Crystal	Case	Theory	Remark	Transition-state energy referenced to the reactants at infinite separation [eV]	Energy barrier with respect to the adsorbed state [eV]
clean (110) surface of tungsten	reaction [C6H5N]H* + Ta(NMe2)5 → [C6H5N]Ta(NMe2)4* + HNMe2 (Ta(NMe2)5 = pentakis(dimethylamido)tantalum) at a full inhibitor layer of aniline (bound by aniline → C6H6N* + ½ H2; 2.0 per nm²), 1.48 nm² cell	rev-vdW-DF2//r2SCAN+rVV10	not checked against measurements; an unconfirmed saddle	-0.13	0.83